| Crystal | Space group | System | Functional | Remark | Surface energy [J/m²] |
|---|---|---|---|---|---|
| barium gold phosphide (Ba2AuP) | #160 | (11-20) facet, film 6.8 angstroms in thickness | PBEsol | - | 0.6 |
| rubidium potassium fluoride (Rb4KF5) | #139 | (100) facet, film 5.9 angstroms in thickness | HSE06 | - | 0.4 |
| tin sesquiselenide (Sn2Se3) | #62 | (010) facet, film 6.0 angstroms in thickness | r2SCAN | - | 0.3 |
| iridium silicide (Ir2Si) | #62 | (100) facet, film 7.9 angstroms in thickness | HSEsol | doubtful: it includes the strain energy of another functional's geometry | 3.0 |
| mercury zinc telluride (HgZn2Te3) | #119 | (100) facet, film 8.8 angstroms in thickness | Stillinger-Weber (force field) | - | 0.6 |
| AgScTe2O8 | #65 | (100) facet, film 10.1 angstroms in thickness | LDA | doubtful: it includes the strain energy of another functional's geometry | 1.6 |
| CdZn2O3 | Cc | (010) surface, 5.0 Å film | HISS | doubtful: it includes the strain energy of another functional's geometry | 1.0 |
| Pd4AuZn5 | P4/mmm | (110) surface, 6.1 Å film | r2SCAN+rVV10+SOC | doubtful: it includes the strain energy of another functional's geometry | 1.6 |
| orthorhombic UB2C | - | (001) facet, film 4.1 angstroms in thickness | HSE06 | doubtful: it includes the strain energy of another functional's geometry | 3.2 |
| rock salt radium oxide | - | (110) facet, film 22.1 angstroms in thickness | TPSS | doubtful: it includes the strain energy of another functional's geometry | 0.6 |
| K2N2Cl | C2/m | (010) surface, 6.3 Å film | r2SCAN | - | 0.3 |
| MgCu2Zn4 | I4/mmm | (101) surface, 7.7 Å film | HSE12s | doubtful: it includes the strain energy of another functional's geometry | 1.1 |
| Hf-Rh-Cu compound Hf3RhCu2 | #123 | (110) facet, film 9.2 angstroms in thickness | r2SCAN | - | 1.8 |
| Al2SiS | #122 | (110) facet, film 11.7 angstroms in thickness | HSE06 | - | 0.8 |
| Y2CS | #194 | (11-20) facet, film 9.2 angstroms in thickness | r2SCAN+rVV10 | doubtful: it includes the strain energy of another functional's geometry | 1.8 |
| NiSiP2 | P3m1 | (11-20) surface, 8.6 Å film | r2SCAN+rVV10 | - | 1.2 |
| strontium technetium oxide (SrTcO3) | #12 | (100) facet, film 12.2 angstroms in thickness | PBEsol | - | 0.5 |
| cobalt silicide (Co8Si) | #139 | (110) facet, film 5.2 angstroms in thickness | r2SCAN | - | 2.5 |
| silver zinc telluride (AgZnTe2) | #122 | (110) facet, film 8.8 angstroms in thickness | PET-OMat-S (machine-learned potential) | - | 0.2 |
| Ca4Zn3Sn | R-3m | (10-10) surface, 4.5 Å film | HSE06 | doubtful: it includes the strain energy of another functional's geometry | 0.7 |
| Y-Sc compound YSc4 | #139 | (110) facet, film 9.3 angstroms in thickness | PET-OMAD-S (machine-learned potential) | - | 1.0 |
| MoKPO5Cl | #129 | (100) facet, film 12.9 angstroms in thickness | PET-OMat-S (machine-learned potential) | - | 0.4 |
| Sr-Zn-Ga compound SrZnGa2 | #63 | (001) facet, film 13.4 angstroms in thickness | HSE06 | doubtful: it includes the strain energy of another functional's geometry | 0.4 |
| Ga5NPAs3 | Imm2 | (100) surface, 7.6 Å film | HSE06 | - | 0.6 |